## ordered PtNiGe₀.₅Si₁.₅ (space group P4mm), +2% biaxial strain in (001), no Poisson relaxation
DFT (PBE) results
average nearest-neighbor distance: 2.359 angstrom
minimum first-shell distance around Pt: 2.407 angstrom
longest center-to-vertex distance in the Pt coordination polyhedron: 3.018 angstrom

## NbSnS₄ (space group P2/m), -0.75% uniaxial deformation along [010]
PBE+D3(BJ) results
longest center-to-vertex distance in the S coordination polyhedron: 2.633 angstrom
⟨ε⊥⟩: 0.170 %

## TiWAl (space group Fmm2), -2.4% uniaxial deformation along [010]
DFT (PBEsol) results
longest center-to-vertex distance in the Ti coordination polyhedron: 3.266 angstrom
⟨ε⊥⟩: 0.664 %

## ordered Sn₀.₅Ge₀.₅Se₀.₅Te₀.₅ (space group Pm), external pressure of 1.5 GPa
DFT-LDA results
atomic volume: 25.4 A^3/atom

## ZrVTe8 (space group P422), -0.5% uniaxial strain along [110]
DFT (PBEsol) results
lattice parameter a: 6.419 angstrom
length of lattice vector c: 6.899 angstrom
theoretical density: 6.793 g/cc
average nearest-neighbor distance: 2.826 angstrom
minimum first-shell distance around Te: 2.814 angstrom
longest center-to-vertex distance in the Te coordination polyhedron: 2.936 angstrom

## Zr₂TlC MAX phase
DFT (PBEsol) results
formation energy per atom: -0.74 eV per atom

## TaWC₂ (space group R3̄m)
DFT-LDA results
D(E) averaged from about 0.2 eV below to about 0.2 eV above EF: 0.386 states/eV per atom
⟨vF⟩: 7.241 10⁵ m/s

## Sr₂SnTiO₆ (space group Pmm2)
r2SCAN meta-GGA results
atomic volume: 12.7 A^3/atom